DFT results

According to TASK, N replacing O near the interface of an amorphous HfO2 layer on amorphous InGaZn4O7 (4.0 Å from interface 2 in a-InGaZn4O7, coordinated by 1 Ga and 2 Zn) (remark: one site in one model; includes a wider rearrangement of the stack; not converged with the cell's size; the same calculation in HSE06 missed its lab check) has an effective correlation energy U (negative for negative-U behavior), charge state +3 of 0.49 eV.

At the r2SCAN with semicore states level, an O atom (bonded to 1 In, 1 Ga and 1 Zn at 1.85 to 2.09 Å) in amorphous 2:3:1 indium-gallium-zinc oxide (pristine, quenched model 3) (remark: such values missed their lab check; a learned potential made the glass) shows a nuclear quadrupole coupling constant C_Q of ¹⁷O of 4.70 MHz.

According to HISS, interstitial H in amorphous In-W oxide (In:W = 5:1) (remark: a learned potential made the glass; not checked against measurements; single trapped electrons weren't searched, and may be lower in hybrids) has a standard deviation of the ε(+1/-1) transition level across defect sites of 0.23 eV, a spread (1σ) of the +1/-1 defect transition level over sites, once any downhill hop has occurred in each charge state of 0.23 eV and a standard deviation of ε(+1/-1) across sites (hydride only for q = -1) of 0.23 eV.

At the r2SCAN level, Ti on Ta's site in Ta2C (P-3m1) shows a Ti magnetic moment of 0 μ_B, an Ω_rel of -1.4 Å³ and a shortest titanium-carbon distance of 2.17 angstrom.